When Ba2Pd3AuBi4 [P-4m2] is calculated with r²SCAN+rVV10, the minimum Pd–Bi interatomic distance is 2.73 Å, the minimum Au–Bi interatomic distance is 2.84 Å and the minimum Ba–Pd interatomic distance is 3.61 Å.
We ran r²SCAN+rVV10 on Ba1 S3 Sn2 [Pm, No. 6] and found that its electron effective mass m* is 0.47 m_e.